Simulation summary

crystal & case & functional & remark & result \\
\hline
bare C54-TiSi2(001) & reaction MoCl5 → MoCl5* (between the inhibitors) at a full inhibitor layer of butylphosphonic acid (bound by BuPO3H2 → PC4H10O3* + H*; 3.8 per nm²), 1.57 nm² cell, gas at 10 Pa & transition-state theory on rev-vdW-DF2//r2SCAN+rVV10 & not checked against measurements; each molecule is taken to wait as the bound ion; from a constrained structure, not a true saddle; the adsorbed precursor is ionized, so this holds only at about one per cell; the slab has a lower form; the top may be a constrained point on the way into the layer; with estimated vibrations & log10[k(400 °C)/s⁻¹] for the adsorbed precursor state reacting 9.4 \\
clean tungsten (110) surface & reaction Hf(OtBu)4 → C16H35HfO4* + H* (by C-H scission; Hf(OtBu)4 = tetrakis(tert-butoxo)hafnium) at a full inhibitor layer of (dimethylamino)trimethylsilane (bound by SiMe3(NMe2) → SiC5H14N* + ½ H2; 2.0 per nm²), less one molecule per cell,, 1.48 nm² cell, gas at 10 Pa & transition-state theory on rev-vdW-DF2//r2SCAN+rVV10 & not checked against measurements; with estimated vibrations & Arrhenius parameter Ea for the rate constant from the adsorbed state at 250 °C 0.43 eV; log10[k(250 °C)/s⁻¹] for the adsorbed precursor state reacting 5.6; log10(k_rev/s⁻¹) at 250 °C 4.2; log10 of the reaction probability at 250 °C -5.4 \\
InGaZnO4 in the amorphous phase & Zn atom (with a share of the trapped electrons; neighbours O at 2.02, 2.05 and 2.09 Å; nearest metal Ga at 2.38 Å; 1.51 Å from the defect) at an O vacancy (charge 0; the missing O was bonded to 1 In, 1 Ga and 2 Zn; nearest metals Zn at 1.5 Å, Ga at 2.0 Å, Zn at 2.3 Å, In at 2.9 Å and Ga at 3.3 Å) & r2SCAN & such values missed their lab check; a learned potential made the glass; the sign means little, as η is near 1 & ⁶⁷Zn quadrupolar coupling constant C_Q 19.8 MHz; quadrupolar asymmetry parameter ηQ 0.84 \\
the reaction 3 RhCl(PF3)2(g) + 11 SiH2I2(g) → Rh3Si4(s) + 11/2 SiI4(g) + 6 PF3(g) + 3/2 SiCl2(g) + 11 H2(g) & - & optB88-vdW//rev-vdW-DF2 & this method missed its lab check, putting depositions too far uphill & reaction energy (electronic) -5.63 eV; Gibbs free energy of reaction at 200 °C and 1 bar partial pressure of each gas -11.22 eV; Gibbs free energy of reaction at 300 °C and 1 bar partial pressure of each gas -12.23 eV; Gibbs free energy of reaction at 400 °C and 1 bar partial pressure of each gas -13.25 eV \\
the aqueous cleavage of the Si-O bond of Si(OH)2F-OSiH3 (a cluster model of SiO2) by water (helped by ethylenediamine) & 3 further explicit waters, etchant at 1 mol/L, associative path & ωB97M-V/SMD//B3LYP-D4 & this method missed its lab check & ΔG‡ component at 25 °C from the electronic energy in vacuum 43.7 kJ/mol; continuum solvation correction ΔΔG_solv to the free-energy barrier at 25 °C -0.9 kJ/mol; zero-point energy contribution to the Gibbs free energy of activation at 25 °C -6.5 kJ/mol; thermal enthalpy component of the free energy barrier at 25 °C -4.1 kJ/mol; entropic component of the activation free energy (−TΔS, 25 °C) 9.3 kJ/mol \\
Al(110) + 17.8 Br/nm² (adsorbed on the bare surface) & 0.90 nm² cell & r2SCAN+rVV10 & a rebuilt layer, which a real surface needn't reach & nbb,broken per simulation cell 26 \\
Si in place of Hf at the 180° domain wall on (010) in polar orthorhombic (Pca21) Hf0.5Zr0.5O2 & with the tetragonal pattern kept and the polar layers in register, cations ordered in planes that alternate along c, charge 0, defect at (0, 0, 0) of the non-polar parent's cell, one defect per 53 Å² of wall & r2SCAN+rVV10 & not checked against measurements; the defect partly reverses its neighbours & E_bind (defect–wall, positive when attractive) 0.987 eV; absolute domain-to-domain energy difference of the defect 0.000 eV \\
*CHC + *O → *C2 + *OH on Mo(110) & - & harmonic transition-state theory on r2SCAN+rVV10//rev-vdW-DF2 & the same calculation in rev-vdW-DF2 missed its lab check on barriers & log10 of the site-normalized forward rate constant in s⁻¹ at unit coverages, 200 °C -4.4; log10 of the site-normalized forward rate constant in s⁻¹ at unit coverages, 300 °C -1.3; log10 of the site-normalized forward rate constant in s⁻¹ at unit coverages, 400 °C 0.8; log10 kb (s⁻¹ per site, unit coverages) at 300 °C 7.0 \\
bare β-Si3N4(0001) & band of the antisymmetric Si-N stretch of N bonded to Hf and two Si (3 modes per cell) at the reacting site after the step HfCl4 → HfCl3* + Cl*, 1.5 nm² cell & HSE06-D3(BJ) & the product may have lower forms & mean internuclear distance r of the bonds taking part in the stretch 1.716 Å \\
wurtzite AlN with Ca on 8.33% of the cation sites and Zr on 8.33% of the cation sites & (0001) film at +2% biaxial strain, one quasi-random Al40Ca4Zr4N48 cell & PBEsol & the same calculation in r2SCAN+rVV10 missed its lab check & thickness-mode electromechanical coupling coefficient kt² 18.7 % \\
clean ruthenium (0001) surface & tricarbonyl(1,3-cyclohexadiene)ruthenium adsorbed on a full inhibitor layer of pyridine (bound by pyridine → pyridine*; 2.5 per nm²), less one molecule per cell,, 1.57 nm² cell & optB88-vdW//r2SCAN+rVV10 & not checked against measurements & adsorption energy of the intact molecule, negative when bound -3.20 eV \\
3-hexyne adsorbed on Si(100)-(2×1), with one Cl on each dimer atom & coverage 0.85 per nm², reacted: C6H10Cl (with Cl from the surface, on Si) & rev-vdW-DF2//r2SCAN+rVV10 & not checked against measurements; other products may be lower & energy of reactive adsorption from the gas phase, negative for exothermic adsorption -0.46 eV \\
an antiparallel bilayer of MoSe2 on WSe2 in AbA AcA stacking & sites lettered from the bottom, anions in capitals, strained to a common lattice & r2SCAN+rVV10 & not checked against measurements & energy relative to AbA BaB stacking 72.65 meV per unit cell; interlayer distance between facing atomic planes 3.854 Å; electrostatic potential difference (vacuum above minus vacuum below) -16.8 mV \\
the gas-phase reaction HfHCl3 → HfHCl2 + Cl & - & ωB97M(2)//PBE0-D3(BJ) & not checked against measurements & bond dissociation enthalpy at 298 K 523.6 kJ/mol \\
α-cristobalite SiO2(101) with 4.9 single silanols per nm² & band of the bend of OH bonded to Si (the lower in wavenumber of 2 such; one mode per cell) at the reacting site after the step O-HfCl3* + NH3 → O-HfCl2(NH2)* + HCl (earlier: HfCl4 binds at O-H and loses Cl as HCl), 1.6 nm² cell & rev-vdW-DF2 & not checked against measurements; the product may have lower forms; less sure, as it couples to atoms that were held & infrared band strength per cell for out-of-plane polarisation 39 km/mol \\
gaseous S2Cl2⁺ & doublet, cation of: disulfur dichloride & ωB97X-D3(BJ) & - & harmonic wavenumber of normal mode 1 of 6 in order of increasing frequency 72 1/cm; harmonic wavenumber of normal mode 2 of 6 in order of increasing frequency 126 1/cm; harmonic wavenumber of normal mode 3 of 6 in order of increasing frequency 230 1/cm; harmonic wavenumber of normal mode 4 of 6 in order of increasing frequency 600 1/cm; harmonic wavenumber of normal mode 5 of 6 in order of increasing frequency 601 1/cm; harmonic wavenumber of normal mode 6 of 6 in order of increasing frequency 632 1/cm \\
amorphous Ta2O5 with 4.7 OH/nm² & bis(ethylcyclopentadienyl)ruthenium adsorbed on a full inhibitor layer of trimethoxy(propyl)silane (bound by Si(nPr)(OMe)3 + H* → SiC5H13O2* + CH4O; 1.6 per nm²), less one molecule per cell,, 1.27 nm² cell, gas at 10 Pa & transition-state theory on rev-vdW-DF2//r2SCAN+rVV10 & not checked against measurements; one patch of a glass that a learned potential made; the slab has a lower form; with estimated vibrations & log10 of the equilibrium fractional coverage by the intact molecule at 250 °C, ignoring reactions -5.4 \\
amorphous Ga-Zn mixed oxide with a molar Ga-to-Zn ratio of 1:2 & Zn atom (bonded to 4 O; to 5 O without the defect; 3.85 Å from the defect) at an O vacancy holding one H (charge +1; as H on metal; the missing O was bonded to 2 Ga and 1 Zn; nearest metals Ga at 1.7 Å, Zn at 2.9 Å, Ga at 3.0 Å, Zn at 3.4 Å and Zn at 3.4 Å) & HSE06 on r2SCAN geometries & such values missed their lab check; a learned potential made the glass & ⁶⁷Zn quadrupolar coupling constant C_Q -28.3 MHz \\
anatase TiO2 with 4 Ta for Ti and 1 Ti vacancy in 16 formula units & lowest arrangement found, stress-free, space group C2, the ideal anatase cell's axes a ≤ b & LDA & the same calculation in r2SCAN+rVV10 missed its lab check; functionals disagree on whether it's polar; the cell is polar, so this may be a frozen ferroelectric's response & a-axis soft-mode frequency 107 1/cm; soft-mode frequency (E ∥ b) 107 1/cm; soft TO mode frequency for E ∥ c 314 1/cm; soft-mode fraction of the ionic dielectric constant along a 0.07; fraction of the b-axis ionic permittivity due to the soft mode 0.07; fractional soft-mode contribution to ε_ion along c 0.26 \\
SiO2/Si0.75Ge0.25(001) strained to Si & Si dangling bond (backed by two Si and one O) (charge 0; spin moment 1 μB; 0.8 Å into the Si0.75Ge0.25 from the interface; nearest its centre are Si at 0.0 Å, O at 1.6 Å and Si at 2.3 Å) in a stack & PBEsol on HSE06 geometries & atoms' shifts narrowly missed their lab check; one small model of the interface; the alloy is an ordered stand-in & initial-state O 1s binding energy shift due to the defect, for a single atom 4.0 Å from the defect centre 0.09 eV \\
amorphous Ga-Zn mixed oxide with a molar Ga-to-Zn ratio of 5:1 & O atom (neighbours Ga at 1.84 Å (which has 4 O), Ga at 1.88 Å (4 O), Ga at 1.90 Å (5 O); 2.46 Å from the defect) at interstitial H (charge -1; as H on metal; nearest metals Ga at 1.6 Å, Ga at 2.1 Å, Ga at 3.0 Å, Ga at 3.1 Å and Zn at 3.3 Å) & LAK ΔSCF on r2SCAN geometries & not checked against measurements; a learned potential made the glass; usually not the lowest form at this charge; includes a lasting rearrangement of the glass; without the cell's charged background, about 0.2 eV higher per unit of positive charge & O 1s binding energy relative to the average for oxygen in the defect-free film -0.22 eV \\
ionizing electron–Rh(CO)4 collision producing Rh(CO)3 + CO⁺ + 2e in the gas phase & - & PBE0-D3(BJ)//ωB97X-D3(BJ) & not checked against measurements & reaction threshold energy from thermochemistry at 0 K 15.03 eV \\
single Ir atom adsorbed on Rh(111) at a biaxial strain of −3% & - & transition-state theory on PBEsol & not checked against measurements; functionals disagree on its spin & jump rate per path along the easiest diffusion direction at 25 °C 3e+08 s⁻¹; jump rate per path along the easiest diffusion direction at 100 °C 1.7e+09 s⁻¹; jump rate per path along the easiest diffusion direction at 250 °C 1.3e+10 s⁻¹; jump rate per path along the easiest diffusion direction at 400 °C 3.9e+10 s⁻¹ \\
gas-phase DEA reaction TiOI2 + e⁻ → TiOI + I⁻ & - & r2SCAN-D4//ωB97X-D3(BJ) & not checked against measurements & reaction threshold energy from thermochemistry at 0 K 0.23 eV \\